Simulation summary

monoclinic HfO2 (space group P21/c), Sr on Hf's site next to W on Hf's site, charge 0, atom: Sr with 7 O at 2.27 to 2.49 Å, part of the defect by HSE06 ΔSCF on r²SCAN geometries (remark: such values missed their lab check, which had only other elements) -> Sr 3d binding energy minus that of strontium substituting for hafnium in charge state -2 0.66 eV
HZO (space group #7), N_O-Sr_Hf complex, polar orthorhombic phase, Hf and Zr in alternate (001) planes, charge +1, on the O site with 2 Hf at 2.04 to 2.13 Å and 1 Zr at 2.17 Å, atom: Sr with 7 O at 2.27 to 2.81 Å and 1 N at 2.41 Å, part of the defect by r²SCAN ΔSCF (remark: such values missed their lab check, which had only other elements) -> Sr 3d binding energy minus that of strontium substituting for hafnium in charge state -2 1.21 eV, Sr 3d BE shift due to initial-state effects, relative to the Sr-on-Hf defect at q = -2 1.23 eV, final-state contribution to the Sr 3d core-level shift relative to Sr on the Hf site in charge state -2 -0.02 eV